Computed values

With DFT-r2SCAN, we obtain for Li substituting for Cu (next to 2 Ag and 10 Cu) in NiAg2Cu5 [Pmmm] (1 in 20) a DOS near EF (about ±0.4 eV) of 0.422 states/eV per atom.

Calculations on a neutral Cu-on-Ni antisite (6-fold site) in CuCo3Ni2S8 [R3m] (28-atom cell) with DFT (LDA) yield a DOS near EF (about ±0.4 eV) of 0.579 states/eV per atom.